Simulation summary

MgPt15Zn4 in P4/mmm by r²SCAN → minimum Pt–Zn interatomic distance 2.74 Å, closest Pt–Pt contact distance 2.75 Å, minimum Mg–Pt interatomic distance 2.76 Å
Zr3Ag4 in I4/mmm by r²SCAN → closest Ag–Ag contact distance 2.87 Å, minimum Zr–Ag interatomic distance 2.94 Å
NaCuCoO4 in P2/m by r2SCAN+U → minimum Co–O interatomic distance 1.88 Å, minimum Cu–O interatomic distance 1.92 Å, minimum Na–O interatomic distance 2.36 Å
RaSrSmCu3O6 in P4mm by r²SCAN → minimum Cu–O interatomic distance 1.79 Å, minimum Sm–O interatomic distance 2.43 Å, minimum Sr–O interatomic distance 2.75 Å, minimum Ra–O interatomic distance 2.79 Å
NaHgPbAs in F-43m by r2SCAN+rVV10 → minimum Hg–Pb interatomic distance 3.19 Å, minimum Na–As interatomic distance 3.19 Å
Zr2Cr4Ga3C3 in C2/c by r²SCAN → minimum Cr–C interatomic distance 1.99 Å, minimum Zr–C interatomic distance 2.28 Å, closest Ga–Ga contact distance 2.63 Å
Cs2NaScH6 in Fm-3m by r²SCAN → minimum Sc–H interatomic distance 2.02 Å, minimum Na–H interatomic distance 2.48 Å, minimum Cs–H interatomic distance 3.19 Å
MgCu4ZnIn2 in P4/mmm by r²SCAN → minimum Cu–In interatomic distance 2.65 Å, minimum Cu–Zn interatomic distance 2.65 Å, minimum Mg–Cu interatomic distance 2.74 Å
CaLa2FeO6 in C2/m by r2SCAN+U → minimum Fe–O interatomic distance 1.86 Å, minimum Ca–O interatomic distance 2.25 Å, minimum La–O interatomic distance 2.30 Å
Nb3RuPt2 in Pmma by r²SCAN → minimum Nb–Ru interatomic distance 2.68 Å, minimum Nb–Pt interatomic distance 2.81 Å
Sr3YB24 in Pmmm by r²SCAN → closest B–B contact distance 1.66 Å, minimum Y–B interatomic distance 3.02 Å, minimum Sr–B interatomic distance 3.05 Å
Pd5AgGa in P4/mmm by r²SCAN → minimum Pd–Ga interatomic distance 2.49 Å, minimum Pd–Ag interatomic distance 2.82 Å, closest Pd–Pd contact distance 2.82 Å